Crystal, Space group, Functional, Magnetization M [μ_B/atom]
MgCd7Te16, P-1, DFT (r2SCAN), 0.0